Calculated properties

compound, space group, case, functional, remark, result
NbVN2, "Pmm2, orthorhombic", +1.6% biaxial strain in the (001) plane, SevenNet-l3i5 (machine-learned potential), -, atomic volume 10.2 Å³/atom
tetragonal bismuthyl chloride, "P4/nmm, tetragonal", +4.5% uniaxial strain along [110], MACE-MPA-0+D3(BJ) (machine-learned potential), -, softest optical mode frequency at q = 0 (negative if unstable) 54.16 cm-1
Lu2ScAl9, P-3m1, -, PET-MAD-S 1.6 (machine-learned potential), -, E_f -0.45 eV per atom
LiCuBr2, -, "sheet, -1% uniaxial strain in its plane, at right angles to a shortest lattice vector", HSE06+D3(BJ), -, calculated direct band gap 4.057 eV
InAlSe3, P63/mmc, at 6 GPa, GW (G0W0@PBE), "doubtful: the step to a band edge, which was taken from another method's bands, may not hold here", calculated direct band gap 0.830 eV
SrSnMoO6, "P312, trigonal", on the lattice of CaSnMoO6, HSE06@PBE, -, calculated bandgap 3.81 eV
ScIn2GaO6, R3, +1% biaxial strain in the (0001) plane, DFT (PBE), -, atomic volume 12.3 Å³/atom
SrHfO2, "R3m, rhombohedral", -, DFT (PBE), doubtful: it includes the strain energy of another functional's geometry, E_f -2.46 eV per atom